Computed values

Crystal	Case	Theory	Remark	Thermochemical threshold energy at 0 K [eV]
process SiCl₂(OH₂)(g) + e⁻ → SiCl(OH₂)(g) + Cl⁺(g) + 2e⁻	-	ωB97M-V//ωB97X-D3(BJ)	not checked against measurements	17.56
gas-phase dissociative ionization e⁻ + PGMEA → CH3OCH2CH(CH3)OCO + CH3⁺ + 2 e⁻	parent molecule: 1-methoxy-2-propyl acetate	ωB97M-V//ωB97X-D3(BJ)	-	13.78
process SiCl₂(SH)(g) + e⁻ → SiCl(SH)(g) + Cl⁺(g) + 2e⁻	-	CCSD(T)//ωB97X-D3(BJ)	not checked against measurements	15.65
e + InCl₂(NH₂) → NH₂ + InCl₂+ + 2e (dissociative ionization, gas phase)	-	PBE0-D3(BJ)//ωB97X-D3(BJ)	not checked against measurements	10.92
process CoF(CO)₃(g) + e⁻ → Co(CO)₃(g) + F⁺(g) + 2e⁻	-	B2GP-PLYP-D3(BJ)//ωB97X-D3(BJ)	not checked against measurements; a ground state's spin is unsure; spin-contaminated	21.59
gas-phase dissociative electron attachment e⁻ + SiH2(NHtBu) → SiH2 + NHtBu⁻	-	r2SCAN-D4//ωB97X-D3(BJ)	not checked against measurements	2.74
gas-phase ion-pair formation e⁻ + Ti(CH2SiMe3)Cl3 → Ti(CH2SiMe3)Cl2⁺ (rearranged) + Cl⁻ + e⁻	-	ωB97M-V//ωB97X-D3(BJ)	not checked against measurements	7.37
gas-phase dissociative ionization e⁻ + TaCl5(SMe2) → TaCl5 + Me2S⁺ + 2 e⁻	-	ωB97M-V//ωB97X-D3(BJ)	not checked against measurements	9.52
reaction SiFCl₂I(g) + e⁻ → SiFCl₂⁺(g) + I⁻(g) + e⁻	-	ωB97M-V//ωB97X-D3(BJ)	not checked against measurements	8.30
process AlBrI₂(g) + e⁻ → AlI₂(g) + Br⁺(g) + 2e⁻	-	CCSD(T)//ωB97X-D3(BJ)	not checked against measurements	15.79
NH₂⁻ + SiH(NH₂) fragmentation channel in DEA to gaseous SiH(NH₂)₂	-	ωB97M-V//ωB97X-D3(BJ)	not checked against measurements	1.99
NH₂⁻ + ReO fragmentation channel in DEA to gaseous ReO(NH₂)	-	ωB97M-V//ωB97X-D3(BJ)	not checked against measurements; a ground state's spin is unsure; lacks the spin-orbit correction	3.54